| Formula | Space group | Case | Functional | Remark | Result |
|---|---|---|---|---|---|
| SnPbSSe | P4/mmm, No. 123 | uniaxial strain ∥ [110]: -1% | DFT (LDA) | - | elastic strain energy 1.341 meV atom⁻¹; uniaxial normal stress (compression negative) -1.652 GPa |
| alpha-quartz silicon(IV) oxide | P3221, No. 154 | uniaxial ε_[0001] = +2.4%, ε_⊥ = 0 | Tersoff (force field) | - | elastic strain energy 2.543 meV atom⁻¹; uniaxial normal stress (compression negative) 2.514 GPa |
| Ta2NbSi6 | C222 | +0.8% biaxial strain in the (001) plane | PET-OMAD-S (machine-learned potential) | - | elastic strain energy 1.907 meV atom⁻¹; mean biaxial stress (tension positive) 2.625 GPa |
| ordered Ta0.4Nb0.6N | P-6m2, No. 187 | -1.2% isotropic strain within the (0001) plane | SevenNet-l3i5 (machine-learned potential) | - | elastic strain energy 7.710 meV atom⁻¹; mean biaxial stress (tension positive) -9.572 GPa |
| Al8C3Si3 | Cm | -1% biaxial strain in the (001) plane | PET-OMat-S (machine-learned potential) | - | elastic strain energy 1.831 meV atom⁻¹; mean biaxial stress (tension positive) -1.869 GPa |
| Sb3N5 | Cmcm, No. 63 | uniaxial strain ∥ [001]: +1.2% | PET-OMat-S (machine-learned potential) | - | elastic strain energy 1.535 meV atom⁻¹; uniaxial normal stress (compression negative) 2.853 GPa |
| NbZr6N7 | R-3m, No. 166 | -1.5% isotropic strain within the (0001) plane | MACE-MPA-0 (machine-learned potential) | - | elastic strain energy 6.502 meV atom⁻¹; mean biaxial stress (tension positive) -5.840 GPa |
| Zn5MgO6 | Cm, No. 8 | uniaxial strain ∥ [100]: +2.4% | rigid-ion Morse (force field) | - | elastic strain energy 2.107 meV atom⁻¹; uniaxial normal stress (compression negative) 2.454 GPa |
| double perovskite barium yttrium niobate | - | strained +5.4% in shear between [110] and [001] | DFT (r2SCAN) | - | elastic strain energy 7.936 meV atom⁻¹; τ 3.850 GPa |
| NiFe3N | Pm-3m, No. 221 | uniaxial ε_[110] = +1.5%, ε_⊥ = 0 | DFT (LDA) | doubtful: it includes the strain energy of another functional's geometry | elastic strain energy 16.91 meV atom⁻¹ |
| YGe2NbO8 | I-4, No. 82 | uniaxial strain ∥ [100]: -1% | DFT (PBEsol) | - | elastic strain energy 0.909 meV atom⁻¹; uniaxial normal stress (compression negative) -2.561 GPa |
| double perovskite RuLa2LiO6 | - | uniaxial strain ∥ [010]: -1.5% | MACE-MPA-0 (machine-learned potential) | not the ground state | elastic strain energy 0.560 meV atom⁻¹; uniaxial normal stress (compression negative) -0.981 GPa |
| NbTaLiNaO6 | R3, No. 146 | uniaxial ε_[0001] = +3.6%, ε_⊥ = 0 | DFT (PBE) | - | elastic strain energy 0.736 meV atom⁻¹; uniaxial normal stress (compression negative) 0.818 GPa |
| matlockite PbFCl | - | -2.25% isotropic strain within the (001) plane | DFT (LDA) | - | elastic strain energy 5.469 meV atom⁻¹; mean biaxial stress (tension positive) -2.073 GPa |
| ordered Al0.75In0.25 | I4/mmm, No. 139 | -1% isotropic strain within the (001) plane | RPBE | doubtful: the k-mesh, or the interpolation on it, may be too coarse | elastic strain energy 0.821 meV atom⁻¹; mean biaxial stress (tension positive) -0.731 GPa |
| SnGe | Pmna | +0.5% biaxial strain in the (001) plane | PET-OMAD-S (machine-learned potential) | - | elastic strain energy 0.289 meV atom⁻¹; mean biaxial stress (tension positive) 0.326 GPa |
| elemental bismuth-IV | Cmce, No. 64 | -0.5% isotropic strain within the (100) plane | DFT (PBEsol) | doubtful | elastic strain energy 0.371 meV atom⁻¹ |
| PdAuSn8 | C222 | -2.25% biaxial strain in the (001) plane | PET-MAD-S 1.6 (machine-learned potential) | - | elastic strain energy 7.307 meV atom⁻¹; mean biaxial stress (tension positive) -2.176 GPa |
| titanium(III) nitride | - | uniaxial ε_[001] = +2%, ε_⊥ = 0 | SevenNet-l3i5 (machine-learned potential) | - | elastic strain energy 5.596 meV atom⁻¹; uniaxial normal stress (compression negative) 9.045 GPa |
| Hf2GeSiO8 | I-4 | +1.2% biaxial strain in the (110) plane | MACE-MPA-0 (machine-learned potential) | - | elastic strain energy 3.300 meV atom⁻¹; mean biaxial stress (tension positive) 4.228 GPa |
| Ru4Ir | Cm | +1.5% uniaxial strain along [010] | MACE-MPA-0 (machine-learned potential) | - | elastic strain energy 5.605 meV atom⁻¹; uniaxial normal stress (compression negative) 8.376 GPa |
| Zr5CuPb3 | P63/mcm | +0.5% biaxial strain in the (0001) plane | MACE-MPA-0 (machine-learned potential) | - | elastic strain energy 0.874 meV atom⁻¹; mean biaxial stress (tension positive) 1.256 GPa |
| Sn4Pt | Ccce, No. 68 | uniaxial ε_[001] = +3%, ε_⊥ = 0 | PET-MAD-S 1.6 (machine-learned potential) | - | elastic strain energy 6.224 meV atom⁻¹; uniaxial normal stress (compression negative) 2.727 GPa |
| K2NiF4-type distrontium titanate | - | -0.75% isotropic strain within the (100) plane | rigid-ion Morse (force field) | - | elastic strain energy 1.036 meV atom⁻¹; mean biaxial stress (tension positive) -1.618 GPa |
| ordered Hf0.5Zr0.5S2 | P-3m1, No. 164 | +3% isotropic strain within the (0001) plane | SevenNet-l3i5+D3(BJ) (machine-learned potential) | - | elastic strain energy 18.05 meV atom⁻¹; mean biaxial stress (tension positive) 4.233 GPa |
| PbBr2 | - | sheet, +4.8% biaxial strain in its plane | BLYP | - | elastic strain energy 17.56 meV atom⁻¹; average in-plane stress (tensile positive) 0.826 N/m |
| MoTiCN | Cm, No. 8 | -2.4% isotropic strain within the (001) plane | SevenNet-0 (machine-learned potential) | - | elastic strain energy 13.63 meV atom⁻¹; mean biaxial stress (tension positive) -8.343 GPa |
| ordered Sn0.75Si0.25O2 | R-3, No. 148 | uniaxial strain ∥ [11-20]: +2% | DFT (PBE) | - | elastic strain energy 3.541 meV atom⁻¹; uniaxial normal stress (compression negative) 5.577 GPa |
| SnZrSe4 | - | 2D slab, biaxial strain ε_∥ = +0.75% | DFT (PBEsol) | - | elastic strain energy 1.086 meV atom⁻¹; average in-plane stress (tensile positive) 0.542 N/m |
| WTiO5 | Cc, No. 9 | +2.4% isotropic strain within the (100) plane | PET-MAD-S 1.6 (machine-learned potential) | - | elastic strain energy 8.769 meV atom⁻¹; mean biaxial stress (tension positive) 4.907 GPa |
| Ge3Si5C4 | Pm | +2.4% biaxial strain in the (100) plane | DFT (r2SCAN) | doubtful | elastic strain energy 9.720 meV atom⁻¹ |
| Hf2Zr3O10 | R-3m | +1.5% biaxial strain in the (11-20) plane | SevenNet-l3i5+D3(BJ) (machine-learned potential) | - | elastic strain energy 5.753 meV atom⁻¹; mean biaxial stress (tension positive) 5.611 GPa |